Crystal & Symmetry & System & Functional & Remark & Result \\
\hline
beta-Ga2O3 & C2/m & Li on Ga's site next to S on O's site, charge -1, spin 1/2, on the Ga site with 4 O at a mean 1.84 Å and the O site with 3 Ga at a mean 1.91 Å, about Cs symmetry, nucleus: O with 2 Ga at 1.79 to 1.84 Å and 1 Li at 1.82 Å, 2.86 Å from the atom with the most spin, mean of 2 alike & r²SCAN on HSE06 geometries & this charge is never the stable one & quadrupole coupling eQVzz/h of ¹⁷O -5.30 MHz; net spin on the atom (in its Voronoi cell) 0.079 electrons \\
monoclinic hafnium oxide & - & tungsten-oxygen pair (W$_{\mathrm{Hf}}$–O$_{\mathrm{i}}$), charge +1, spin 1/2, about C1 symmetry, nucleus: O with 3 Hf at 2.05 to 2.11 Å, 4.35 Å from the atom with the most spin & DFT-HSE06 & this charge is never the stable one; the sign means little, as η is near 1 & quadrupole coupling eQVzz/h of ¹⁷O 0.92 MHz; field-gradient asymmetry η 0.95 \\
hafnon (hafnium silicate) & - & fluorine-hydrogen pair (F$_{\mathrm{O}}$–H$_{\mathrm{i}}$), charge -1, spin 1/2, about C1 symmetry, nucleus: O with 1 Si at 1.65 Å and 2 Hf at 2.16 to 2.22 Å, 4.43 Å from the atom with the most spin & r²SCAN on HSE06 geometries & this charge is never the stable one; the sign means little, as η is near 1 & quadrupole coupling eQVzz/h of ¹⁷O 3.11 MHz \\
HfZrO4 & Pc & Zn on Hf's site, polar orthorhombic phase, Hf and Zr in alternate (001) planes, charge -1, spin 1/2, about C1 symmetry, nucleus: O with 2 Zr at 2.05 to 2.14 Å and 1 Hf at 2.15 Å, 2.77 Å from the atom with the most spin & r²SCAN on HSE06 geometries & this charge is never the stable one & quadrupole coupling eQVzz/h of ¹⁷O 2.10 MHz; net spin on the atom (in its Voronoi cell) 0.027 electrons \\